DFT results

According to DD-r2SCAN, Be replacing Ga next to Ca replacing Ga in gallium nitride (M_tot = 1 μ_B at q = +1, M_tot = 0 μ_B at q = 0) (remark: such values missed their lab check) has a ħΩ (charge +1, +1/0 configuration coordinate) of 48 meV, a reorganization energy in charge state 0, from the optimized geometry of charge state +1 of 1.13 eV, a Huang–Rhys S of the final charge state 0 after a vertical transition at the geometry of charge state +1 of 24, a ħΩ (charge 0, +1/0 configuration coordinate) of 45 meV and a 0 K emission peak width (FWHM) for capture of a CBM electron by the +1 charge state of 0.57 eV.
At the HSE06 level, Hf replacing Ge in alpha-quartz germania (M_tot = 1 μ_B at q = +1, M_tot = 0 μ_B at q = 0) (remark: such values missed their lab check) shows a ħΩ (charge +1, +1/0 configuration coordinate) of 25 meV, a reorganization energy in charge state 0, from the optimized geometry of charge state +1 of 1.34 eV, a Huang–Rhys S of the final charge state 0 after a vertical transition at the geometry of charge state +1 of 33, a ħΩ (charge 0, +1/0 configuration coordinate) of 35 meV and a 0 K emission peak width (FWHM) for capture of a CBM electron by the +1 charge state of 0.58 eV.